formula & space group & system & theory & result \\
\hline
SnTlRh$_{2}$Ca & I4mm, #107 & under an applied pressure of 5 GPa & OFR2 & DOS near E$_{F}$ (about ±0.2 eV) 0.414 states/eV per atom \\
β-SrSi2 & I41/amd & - & PBEsol & DOS near E$_{F}$ (about ±0.2 eV) 0.288 states/eV per atom; isotropically averaged Drude plasma energy 3.582 eV; unscreened plasma energy in the basal plane 3.900 eV; ⟨ρλ⟩ (orientational average) 24.94 10⁻¹⁶ Ω m²; in-plane ρλ product 21.71 10⁻¹⁶ Ω m²; (ρλ)_c 35.48 10⁻¹⁶ Ω m² \\
PdFe$_{4}$Nb & F$\bar{4}$3m, #216 & - & HSE06 & DOS near E$_{F}$ (about ±0.2 eV) 0.596 states/eV per atom; electron spin polarization in an energy window around E$_{F}$ -33.97 %; largest atomic spin magnetic moment 3.009 μ_B \\
ordered Sn$_{0.25}$Si$_{0.25}$Ge$_{0.5}$ & Fmm2, #42 & - & SOGGA & DOS near E$_{F}$ (about ±0.2 eV) 0.057 states/eV per atom \\